| Formula | Space group | System | Method | Remark | Result | measured |
|---|---|---|---|---|---|---|
| Pt<sub>3</sub>SnSeS<sub>7</sub> | P1 | P incorporated on the S sublattice (P<sub>S</sub>) (site 2 of 7), 1 in every 28 substituted | PBEsol | - | computed largest gap near E<sub>F</sub> 0.298 eV; computed electronic gap between occupied and empty levels 0.000 eV | - |
| MgY<sub>2</sub>Cd<sub>4</sub> | C2/m | - | r2SCAN | - | average distance between Cd and its 5 nearest neighbours 2.908 Å | - |
| TaS<sub>2</sub> | - | N incorporated on the S sublattice (N<sub>S</sub>) in a sheet, N doping level: 4.17% | r2SCAN | - | vacuum work function 5.31 eV | - |
| CdZn<sub>5</sub>O<sub>6</sub> | C2/m | neutral Zn monovacancy (V<sub>Zn</sub>) (site 3 of 3), calculated in a cell of 24 atoms | PBEsol | doubtful: the moment doesn't fit the electron count, so bands are partly filled on this k-mesh | total magnetic moment per cell 1.539 Bohr magnetons; maximum local spin moment 0.125 Bohr magnetons | - |
| Cs<sub>3</sub>KNa<sub>4</sub>Se<sub>2</sub>Te<sub>2</sub> | I4mm | - | rev-vdW-DF2 | - | m<sub>e</sub>* 0.23 m0 | - |
| C3NH5Br | P-1 | sheet, 1 layer | HSE06+D3 | - | ionization potential 7.63 eV | - |
| Lu<sub>4</sub>NiGa<sub>12</sub> | Im-3m | Hf incorporated on the Lu sublattice (Hf<sub>Lu</sub>), 1 in every 8 substituted | BLYP | doubtful: it includes the strain energy of another functional's geometry | substitutional energy 1.03 eV | - |
| Sr<sub>2</sub>NiZn<sub>3</sub>Ga<sub>4</sub> | C222 | Pb incorporated on the Ga sublattice (Pb<sub>Ga</sub>) (site 1 of 3), 1 in every 12 substituted | WC | - | density of states within about 0.4 eV of the Fermi energy 0.471 states/eV per atom | - |
| Co<sub>4</sub>PdNi | P3m1 | (11-20) surface, 5.1 Å thick | r2SCAN | - | E<sub>surf</sub> 2.17 J/m2 | - |
| B-Ta2O5 | C2/c | (001) surface, 13.4 Å film | r2SCAN | - | conduction band minimum below the vacuum level 5.50 eV | Ta2O5 (phase not stated): electron affinity = 3.3 eV |
| SnSiO4 | C2221 | - | rSCAN | - | computed E<sub>gap</sub> 3.64 eV | - |
| La<sub>6</sub>As<sub>2</sub>SbBi<sub>3</sub> | C2/m | - | PBEsol | - | formation energy per atom -1.23 eV/atom | - |
| Nb<sub>2</sub>AlC MAX phase | - | Pb incorporated on the Al sublattice (Pb<sub>Al</sub>), 1 in every 8 substituted | r2SCAN+SOC | doubtful: it includes the strain energy of another functional's geometry | substitutional energy 1.25 eV | - |
| FePtNi<sub>2</sub> | P4/mmm | neutral Fe monovacancy (V<sub>Fe</sub>), 32-atom cell, μ<sub>i</sub> = μ<sub>i</sub>(pure element) | r2SCAN | - | E<sub>f</sub> 1.67 eV | - |
| CrNi<sub>5</sub> | P4/mmm | (101) surface, 9.5 Å thick | HSE12 | doubtful | spin polarization around the Fermi energy -2.46 % | - |
| chalcopyrite AgInSe<sub>2</sub> | I-42d | (110) surface, 4.3 Å thick | HSE06 | - | computed min. direct gap 2.890 eV | bulk AgInSe2 (I-42d): band gap = 1.2 eV |